First-principles data

Calculations on GaMg3N3 (R3m) with HSE06 yield an energy of formation of -0.7 eV/atom.
Calculations on Mo2NaO4 (P-1) with r2SCAN yield an energy of formation of -2.0 eV/atom.
With r²SCAN+U, we obtain for Fe2CrO3F3 (R-3) an energy of formation of -2.2 eV/atom.
Calculations on VCrO3 (R-3) with r2SCAN yield an energy of formation of -2.5 eV/atom.
Calculations on Ni6Mn8Si3 (Pm-3m) with r2SCAN yield an energy of formation of 0.1 eV/atom.
With PBEsol, we obtain for NbAcBa2O6 (Fm-3m) an energy of formation of -3.0 eV/atom.
With PBE, we obtain for Re2V (I4/mmm) an energy of formation of -0.2 eV/atom.
Calculations on Pt4LaSi2 (Cmmm) (no spin) with PBE yield an energy of formation of -0.8 eV/atom.
Calculations on Ti6RhIn (Pm-3) with PBE yield an energy of formation of -0.2 eV/atom.
Calculations on MgLa3 (Pm-3m) with PBE yield an energy of formation of 0.0 eV/atom.
Calculations on Eu2IBrF2 (P4/nmm) with r²SCAN+rVV10 yield an energy of formation of -3.2 eV/atom.
With r2SCAN, we obtain for BaMnAs2 (Pmm2) an energy of formation of -0.9 eV/atom.
Calculations on MnVMoO6 (Pc) with r2SCAN yield an energy of formation of -2.3 eV/atom.
With HSEsol, we obtain for Pd5K10Cl24 (P4/mmm) an energy of formation of -1.4 eV/atom.
With r2SCAN, we obtain for Li2NaB2O4F (Amm2) an energy of formation of -2.6 eV/atom.
Calculations on BiPb3Au3Li (P63mc) with r2SCAN yield an energy of formation of -0.2 eV/atom.